the reaction SiBrCl2* → SiCl2* + Br* on Si-terminated ZrSi2(021) (axes c < a < b) | RPBE//rev-vdW-DF2 (remark: not checked against measurements) | reaction energy for separately adsorbed reactants and products -0.75 eV
chlorinated (110) face of rutile-phase TiO2 carrying 2.6 terminally bound and 2.6 bridge-bonded chlorine atoms per nm², etch step *TiCl2 + HCl(g) → *TiCl2-Cl + H (on 1 O), where Cl is shared with Ti (HCl splitting its H-Cl bond), 1.15 nm² cell, site where one titanium atom initially has bonds of 1.83, 1.84, 1.96 and 2.01 Å to oxygen and 2.47 and 2.50 Å to chlorine | HSE06-D3(BJ)//r2SCAN+rVV10 (remark: not checked against measurements; includes the strain of a crowded layer; other bonds change too; sensitive to the slab's thickness; the product isn't quite the equation's) | energy of the product relative to the separated reactants -0.34 eV
reaction Rh(Cp)* → Rh(cyclo[CCHCHCHCH])* + H* on Al/Rh-terminated RhAl(110) precovered with 3.0 Cl per nm², slab area 1.01 × 10⁻¹⁴ cm² per cell | rev-vdW-DF2 (remark: this method puts whole depositions too far uphill) | reaction energy for separately adsorbed reactants and products 0.35 eV
H atom transfer from adsorbed CH3CH(CH3)NCHCHNC(CH2)CH3 to the Al-terminated NiAl(100) surface, leaving CH3C(CH2)NCHCHNC(CH3)CH3* | r2SCAN+rVV10//rev-vdW-DF2 (remark: not checked against measurements) | reaction energy for separately adsorbed reactants and products -0.24 eV